1. the reaction (CH3)2NNH2* → CH3N(CH2)NH2* + H* on Ir(111) precovered with 1.9 hfac per nm², 1.61 nm² cell, hfac: hexafluoroacetylacetonate: harmonic transition-state theory on r2SCAN+rVV10//rev-vdW-DF2 (remark: the same calculation in rev-vdW-DF2 missed its lab check on clean surfaces' barriers; any barrier to entering the layer is left out; may be too fast, as any rise to the separated fragments isn't counted) log10 of the reactive uptake coefficient at 300 °C, excluding site blocking by the layer 0.0
2. the reaction Mo(PhEt)2* → Mo(PhEt)* + PhEt* on Mo(321) precovered with 0.6 PhEt per nm², 1.67 nm² cell, PhEt: ethylbenzene: harmonic transition-state theory on rev-vdW-DF2 (remark: this method missed its lab check on clean surfaces' barriers; any barrier to entering the layer is left out; may be too fast, as any rise to the separated fragments isn't counted) log10 of the reactive uptake coefficient at 300 °C, excluding site blocking by the layer 0.0
3. the reaction Rh(EtCp)(cod)* → Rh(cyclo[CCH2CH2CHCHCH2CH2CH])(EtCp)* + H* on Rh(100), cod: 1,5-cyclooctadiene: harmonic transition-state theory on r2SCAN+rVV10//rev-vdW-DF2 (remark: the same calculation in rev-vdW-DF2 missed its lab check on barriers; the path may rise further; only an estimate, as no saddle converged; further bonds break past the saddle) log10 of the reactive uptake coefficient per gas-surface collision at T = 300 °C 0.0
4. reaction Ru(CH3)Cp(CO)2* → Ru(CH2)Cp(CO)2* + H* on Ru(0001) precovered with 10.1 O per nm², 1.59 nm² cell: harmonic transition-state theory on rev-vdW-DF2 (remark: this method missed its lab check on clean surfaces' barriers; any barrier to entering the layer is left out; may be too fast, as any rise to the separated fragments isn't counted) log10 of the reactive uptake coefficient at 300 °C, excluding site blocking by the layer -6.7